Relaxed structures from a DFT study of these cases:
- interstitial F in V (Im-3m)
- a neutral V vacancy in V (Im-3m)
- F trapped at a vacancy in V (Im-3m)
- F migration by the interstitial mechanism in V (Im-3m)

They can include metastable forms, forms that only their symmetry keeps from distorting, and reference structures, such as a clean host or a free molecule. Many lattices were held, and may come from another functional. Learned potentials proposed many of the starting structures, and made any amorphous part.

A supercell (1 F and 108 V atoms), relaxed in r2SCAN:
109
Lattice="8.9551 -8.9551 0 0 8.9551 -8.9551 8.9551 0 8.9551" pbc="T T T"
V 2.986 5.969 -8.947
F 8.959 -0.001 -7.46
V 7.431 1.524 -7.465
V 4.478 4.476 -7.462
V 1.525 7.429 -7.457
V 5.97 2.985 -5.977
V 2.995 5.959 -5.968
V 8.96 -3.005 -5.937
V 5.955 -0.001 -5.94
V 11.961 -0.004 -5.938
V 8.957 3 -5.94
V 8.957 -0.003 -5.514
V 4.481 1.483 -4.476
V 1.491 4.474 -4.473
V 4.486 4.469 -4.484
V 7.472 4.474 -4.476
V 4.481 7.463 -4.473
V 7.441 -1.527 -4.396
V 10.488 -1.533 -4.394
V 7.436 1.519 -4.396
V 10.482 1.515 -4.396
V 5.968 -2.98 -2.97
V 11.949 -2.994 -2.964
V 2.986 2.98 -2.998
V 5.976 2.979 -2.968
V 11.935 2.987 -2.97
V 5.975 5.969 -2.999
V 8.965 -2.997 -2.941
V 5.966 -0.003 -2.945
V 8.963 -0.008 -2.858
V 11.953 -0.01 -2.941
V 8.958 2.99 -2.945
V 1.514 1.527 -1.571
V 7.428 7.442 -1.572
V 7.463 -4.474 -1.496
V 10.445 -4.482 -1.49
V 4.473 -1.483 -1.492
V 13.438 -1.49 -1.491
V 4.476 1.486 -1.491
V 13.429 1.492 -1.496
V 4.484 4.472 -1.483
V 7.469 4.48 -1.492
V 10.438 4.482 -1.492
V 7.453 -1.509 -1.44
V 10.469 -1.514 -1.435
V 7.453 1.503 -1.439
V 10.464 1.502 -1.44
V 5.961 -5.961 0
V 11.944 -5.967 0.005
V 8.95 -5.95 -0.031
V 5.97 -2.982 0.012
V 8.96 -3.004 0.021
V 11.945 -2.989 0.014
V 14.923 -2.988 0.005
V 3 0.002 -0.026
V 5.953 0.001 0.019
V 8.957 -0.002 0.019
V 11.96 -0.004 0.021
V 14.904 0.005 -0.031
V 5.97 2.985 0.009
V 8.954 3.002 0.019
V 11.937 2.985 0.012
V 8.954 5.956 -0.027
V 10.472 -7.436 1.493
V 7.462 -4.497 1.491
V 10.451 -4.498 1.493
V 13.432 -4.476 1.494
V 4.46 -1.494 1.496
V 7.455 -1.499 1.493
V 10.457 -1.502 1.497
V 13.454 -1.496 1.493
V 16.392 -1.517 1.494
V 4.457 1.497 1.494
V 7.453 1.503 1.489
V 10.454 1.5 1.493
V 13.452 1.493 1.491
V 7.459 4.5 1.494
V 10.448 4.495 1.496
V 11.942 -5.966 2.982
V 5.974 -2.985 2.974
V 8.955 -3.001 2.968
V 11.939 -2.984 2.978
V 14.922 -2.987 2.981
V 5.95 0.005 2.965
V 8.953 0.002 2.968
V 11.956 0 2.968
V 5.965 2.99 2.971
V 8.95 3.005 2.966
V 11.94 2.981 2.975
V 7.446 -1.501 4.427
V 10.457 -1.501 4.427
V 7.441 1.515 4.421
V 10.456 1.509 4.427
V 13.428 -7.465 4.477
V 10.44 -4.478 4.479
V 13.426 -4.471 4.469
V 16.42 -4.472 4.477
V 13.434 -1.485 4.479
V 8.945 0.01 5.847
V 14.916 -5.96 5.949
V 8.952 -2.989 5.933
V 5.957 0.01 5.928
V 11.944 0.003 5.933
V 8.945 2.998 5.929
V 11.933 -2.978 5.956
V 16.377 -7.422 7.381
V 10.473 -1.517 7.385
V 13.424 -4.469 7.471
V 8.948 0.006 8.504

A supercell (1 F and 107 V atoms), relaxed in r2SCAN:
108
Lattice="8.9551 -8.9551 0 0 8.9551 -8.9551 8.9551 0 8.9551" pbc="T T T"
V 2.994 5.956 -8.947
V 7.522 1.467 -7.535
V 4.492 4.473 -7.462
V 1.49 7.462 -7.463
V 6 0.005 -6.002
V 2.998 2.983 -5.957
V 5.983 2.994 -5.977
V 0.007 5.956 -5.96
V 2.996 5.98 -5.959
V 8.953 0.005 -5.889
V 7.449 -1.497 -4.492
V 10.458 -1.497 -4.489
V 4.479 1.5 -4.475
V 7.454 1.509 -4.494
V 10.451 1.513 -4.5
V 1.492 4.472 -4.462
V 4.485 4.499 -4.469
V 7.466 4.479 -4.481
V 4.48 7.489 -4.475
V 8.949 -5.984 -2.959
V 5.969 -2.968 -2.986
V 8.952 -2.979 -2.985
V 11.94 -2.969 -2.983
V 2.952 0.005 -2.953
V 5.967 0.008 -2.987
V 8.954 -0.002 -2.995
V 11.936 0.01 -2.988
V 2.978 2.994 -2.971
V 5.966 2.987 -2.988
V 8.954 2.964 -2.995
V 5.974 5.987 -2.98
V 8.955 5.962 -2.984
V 7.449 -4.469 -1.505
V 10.453 -4.471 -1.503
V 4.462 -1.498 -1.506
V 7.455 -1.484 -1.499
V 10.45 -1.489 -1.494
V 13.447 -1.494 -1.506
V 4.459 1.508 -1.5
V 7.459 1.468 -1.495
V 10.45 1.471 -1.497
V 13.449 1.513 -1.505
V 7.449 4.436 -1.505
V 10.471 4.437 -1.504
V 4.473 4.479 -1.489
V 7.472 7.472 -1.482
V 1.418 1.466 -1.431
V 5.995 -5.984 -0.005
V 11.906 -5.988 -0.004
V 8.95 -5.867 -0.003
V 5.97 -2.979 -0.003
V 8.951 -2.971 -0.003
V 11.941 -2.979 -0.002
V 3.065 0.005 -0.001
V 5.959 -0.002 -0.001
V 8.955 -0.011 0
V 11.949 -0.001 -0.001
V 14.844 0.005 -0.002
V 8.963 2.919 0.009
V 5.959 2.964 0
V 11.956 2.959 0.005
V 8.961 5.673 0.008
V 5.97 5.962 0
F 8.958 7.708 0.004
V 10.386 -7.491 1.433
V 7.452 -4.471 1.498
V 10.451 -4.468 1.496
V 13.424 -4.474 1.486
V 4.465 -1.497 1.503
V 7.461 -1.489 1.496
V 10.448 -1.488 1.493
V 13.445 -1.494 1.502
V 16.43 -1.493 1.486
V 4.454 1.513 1.497
V 7.457 1.471 1.496
V 10.458 1.463 1.504
V 13.454 1.508 1.502
V 7.45 4.436 1.516
V 10.475 4.43 1.521
V 11.909 -8.953 2.955
V 8.951 -5.988 2.952
V 11.922 -5.951 2.967
V 14.917 -5.967 2.986
V 5.972 -2.969 2.985
V 8.953 -2.979 2.987
V 11.935 -2.967 2.98
V 14.924 -2.966 2.984
V 5.967 0.009 2.981
V 8.953 -0.001 2.995
V 11.941 0.004 2.987
V 8.96 2.959 3.002
V 13.423 -7.448 4.468
V 10.441 -4.473 4.47
V 16.419 -4.475 4.482
V 13.426 -4.449 4.471
V 7.449 -1.494 4.493
V 10.457 -1.495 4.492
V 13.431 -1.471 4.477
V 7.449 1.512 4.495
V 10.457 1.507 4.5
V 8.952 0.004 5.89
V 14.95 -8.943 5.995
V 11.941 -5.967 5.962
V 14.927 -5.953 5.972
V 11.937 -2.967 5.968
V 16.47 -7.483 7.516
V 13.436 -4.474 7.463
V 10.44 -1.494 7.477
